{"formula": "BaCu4Si2", "sg": "#65", "xc": "r2SCAN meta-GGA", "states at the Fermi level [per eV per atom]": 0.39}
{"formula": "La3Y", "sg": "#12", "xc": "r2SCAN meta-GGA", "states at the Fermi level [per eV per atom]": 1.31}